compound & symmetry & functional & volume by a learned potential, on a structure that it relaxed and DFT didn't [Å³ per atom] & formation energy by a learned potential, on a structure that it relaxed and DFT didn't [eV per atom] & energy above rivals by a learned potential, on a structure that it relaxed and DFT didn't [meV per atom] \\
\hline
orthorhombic ScTaO3F2 & Pba2 & a learned potential, on a structure that the potential relaxed and DFT didn't & 12.97 & -3.618 & 49 \\